Simulation summary

[r2SCAN+rVV10] PdGaSn (space group F-43m): calculated VBM–CBM gap = 0.00 eV
[DD-RSH-CAM with spin-orbit coupling] triclinic PbCuAsO4 (space group P-1): calculated VBM–CBM gap = 4.35 eV
[DD-RSH-CAM with spin-orbit coupling] chalcopyrite copper aluminum disulfide: calculated VBM–CBM gap = 3.90 eV; vs experimental value: band gap 3.58 eV (single crystal, A exciton series limit, low temperature, exciton reflectivity)
[r2SCANh] trigonal ordered Ba0.875Sr0.125PtTeO6 (space group P312): calculated VBM–CBM gap = 3.64 eV